Calculated properties

HSE06 run on MgO in Fm-3m, Nb on Mg's site, charge +2, spin 1/2, about D4h symmetry, nucleus: Nb with 6 O at 2.00 to 2.09 Å, part of the defect and with the most spin (remark: transition-metal guests' couplings missed their lab check; the orbital term is left out, and may be large) finished: axial part (A∥ − A_iso)/2 of the niobium-93 hyperfine tensor = -108 MHz
r2SCAN on HSE06 geometries run on monoclinic HfO2 in P21/c, Nb on Hf's site next to Sn on Hf's site, charge -2, spin 1/2, about C1 symmetry, nucleus: Nb with 7 O at 1.95 to 2.28 Å, part of the defect and with the most spin (remark: transition-metal guests' couplings missed their lab check; the orbital term is left out, and may be large; in a test radical the isotropic part was over 25% off the all-electron value) finished: axial part (A∥ − A_iso)/2 of the niobium-93 hyperfine tensor = -89.4 MHz